Calculated properties

Formula; Symmetry; Theory; ΔEf [eV atom⁻¹]
FeLuSi; Pnma; r²SCAN; -0.55
Pb3Br2F4; I4/mmm; r²SCAN; -2.09